Calculated properties

## orthorhombic SnCsI2Br (Pmmm)
PBEsol results
heat of formation: -1.16 eV/atom

## In2PAs (P-4m2)
PBEsol results
heat of formation: -0.19 eV/atom

## WSSe, two-dimensional (2D) nanosheet, bilayer, parallel stacking, Se above a hollow site
HSE06@PBE results
remark: doubtful
ionization energy: 5.81 eV

## AgPd (P3m1), 4 + 4 superlattice
SCAN results
remark: doubtful
density of states within about 0.4 eV of the Fermi energy: 0.844 states/eV per atom

## niobium disulfide, two-dimensional (2D) nanosheet, 2L, parallel, top-layer S over bottom-layer Nb
LDA results
density of states within about 0.2 eV of the Fermi energy: 0.822 states/eV per atom
bilayer E_bind per unit area: 0.277 J/m2

## Ga2TeSe, sheet, two layers, parallel, Te over Se
HSE06 results
calculated energy band gap: 1.67 eV

## tetragonal Sn2Co4VTi (P4/nmm), 2/2 SL
PET-OMat-S (machine-learned potential) results
VRH shear modulus G: 80.90 GPa
Young's modulus (Voigt–Reuss–Hill average): 208.5 GPa
Hill-averaged Poisson ratio: 0.289
polycrystalline P-wave velocity: 5.635 km/s
isotropic aggregate V_S: 3.072 km/s
Θ_D (elastic): 424.8 K

## La3Pb (Pm-3m)
r2SCAN results
heat of formation: -0.50 eV/atom

## trigonal InCuNi (P3m1)
PET-OMat-S (machine-learned potential) results
c44: 43.19 GPa
highest Γ-point phonon frequency of the simulation cell: 228.5 cm-1

## MoSSe, sheet, two layers, turned 180°, S over Mo
PBE+D3(BJ) results
cell parameter a: 3.214 Å
mean nearest-neighbour distance: 2.446 Å
vertical height h between the lowest and highest atoms: 9.466 Å
spacing d between monolayer centers in the bilayer: 6.221 Å

## orthorhombic CdMg2AsP (Pmm2), 3/3 SL
PBEsol results
remark: doubtful: differences from other cells or methods may come from unequal k-meshes, smearings or other settings
density of states within about 0.4 eV of the Fermi energy: 0.134 states/eV per atom

## Fe2CoNi2 (Cm)
LDA results
density of states within about 0.4 eV of the Fermi energy: 1.134 states/eV per atom
near-E_F spin polarization: -47.82 %
largest atomic spin magnetic moment: 2.574 μ_B